Simulation summary

With r2SCAN, we obtain for a two-dimensional structure of WMoS4 (-1% in-plane uniaxial strain perpendicular to the shortest lattice vector) an energy relative to the unstrained cell of 1.346 meV/atom and a uniaxial stress, positive in tension of -1.414 N/m.
Calculations on BaCa3 (Fm-3m) with PBE yield a longitudinal speed of sound in a polycrystal of 3.437 km/s, a transverse speed of sound in a polycrystal of 1.911 km/s and an elastic Debye temperature of 178.8 K.
Calculations on Sc2GaAlO6 (Cm) with LDA yield a volume of 11 Å³/atom.
With HSE06@PBE, we obtain for SnSi3O8 (C2/m) (+3% shear strain between [100] and [010]) a calculated band gap of 5.0 eV.
Calculations on WMoSe4 (P-6m2) (-0.8% (0001) biaxial strain) with PBE+D3(BJ) (remark: without LO-TO splitting) yield a highest zone-center phonon of 351 cm-1.
Calculations on SnGe2 (C2/m) (+3% biaxial strain parallel to (001), zero out-of-plane strain) with PBE+D3 yield a density of states within about 0.2 eV of the Fermi level of 0.086 states/eV per atom, an energy relative to the unstrained cell of 16.29 meV/atom and a mean in-plane stress, positive in tension of 2.832 GPa.
With PBEsol, we obtain for Ba2CoB6O12 (R-3) a magnetic moment of 0.1 μB/atom.
Calculations on Ba2TiSnO6 (Fm-3m) (9 GPa) with r2SCAN yield a lattice constant a of 8.004 Å, a density of 6.960 g/cm³, a mean distance to the nearest neighbour of 2.139 Å, a shortest distance from Ba to its first shell of neighbours of 2.830 Å, a longest distance from Ba to its first shell of neighbours of 2.830 Å and a change in volume of -4.661 %.